Hf3NbO8 (P-4m2) (-1% biaxial strain in the (001) plane) was studied in DFT (PBE) (remark: doubtful), where its total energy per atom referenced to zero strain equals 3.911 meV atom⁻¹. Within HSE06@PBE, Zn4GeSiO8 (I-4, no. 82) is found to have a calculated bandgap energy of 4.25 eV. Within DFT (PBE), In7Ni4Sb (R3m, no. 160) (+2.4% biaxial strain in the (0001) plane) is found to have a lattice parameter a of 4.506 Å, a length of lattice vector c of 42.58 Å, a crystal density of 7.721 g/cm³, an avg. NN distance rNN of 2.668 Å, a smallest first-neighbour distance of antimony of 2.612 Å and a longest Sb bond length in the first coordination shell of 2.726 Å. Mg5ZnO6 (Cmmm) (+0.5% biaxial strain in the (001) plane) was studied in DFT (PBEsol), where its lattice parameter a equals 4.243 Å, its unit cell dimension b equals 12.73 Å, its length of lattice vector c equals 4.206 Å, its crystal density equals 4.136 g/cm³, its avg. NN distance rNN equals 2.103 Å and its smallest first-neighbour distance of zinc equals 2.103 Å. Within DFT (PBEsol), Zr2LaNaO6 (P4/mmm, no. 123) (on the lattice of NaLaTi2O6) is found to have an electron band mass of 0.50 m_0. magnesium chloride (Cmcm, no. 63) was studied in PBE+D3(BJ), where its energy difference ΔE with respect to the octahedral 1T phase equals 225.6 meV atom⁻¹. Within DFT (PBE), a freestanding sheet of SnCa2Se6O (remark: doubtful) is found to have a valence band maximum below the vacuum level of 6.02 eV. Cu3CdS4 (P4mm, no. 99) was studied in DFT (PBEsol), where its density of electronic states g(E) within roughly 0.2 eV on either side of the Fermi level equals 0.341 states/eV per atom. Within BLYP+D3(BJ), 15R-silicon carbide (+1% biaxial strain in the (0001) plane, other dimensions held) is found to have an electron band mass of 0.37 m_0. Measurements on unstrained SiC (15R, R3m) find an electron mass of 1 m_e. Within DFT (PBEsol), Ta3Ge2Si (P-3m1, no. 164) (remark: doubtful: it includes the strain energy of another functional's geometry) is found to have a heat of formation of 0.01 eV/atom. ZrHfN2F2 (P-4m2, no. 115) (+2% uniaxial strain along [110]) was studied in DFT (PBEsol), where its total energy per atom referenced to zero strain equals 5.458 meV atom⁻¹ and its uniaxial tensile stress (negative in compression) equals 8.194 GPa. Within DFT (PBE), Co2Ta9S6 (P-62m, no. 189) is found to have a density of electronic states g(E) within roughly 0.4 eV on either side of the Fermi level of 0.515 states/eV per atom. Within MACE-MPA-0 (machine-learned potential), Cd3BeS2Se2 (P3m1) is found to have a GH of 17.91 GPa, a Hill-averaged Young's modulus of 48.42 GPa, an elastic stiffness constant C11 of 74.18 GPa, an elastic stiffness constant C12 of 43.56 GPa, an elastic stiffness constant C13 of 37.10 GPa and an elastic stiffness constant C33 of 110.8 GPa. Hg4SSe3 (Cm) was studied in PET-MAD-S 1.6 (machine-learned potential) (remark: without LO-TO splitting), where its highest phonon wavenumber at q = 0 (without LO–TO splitting) equals 234 cm^-1. ZrAgS2 (R3m, no. 160) was studied in DFT (r2SCAN), where its density of electronic states g(E) within roughly 0.2 eV on either side of the Fermi level equals 0.392 states/eV per atom and its Fermi-surface average of vF equals 4.781 10⁵ m/s. osbornite (titanium nitride) (-2% uniaxial strain along [001]) was studied in GFN1-xTB (tight binding) (remark: without LO-TO splitting), where its highest phonon wavenumber at q = 0 (without LO–TO splitting) equals 336 cm^-1.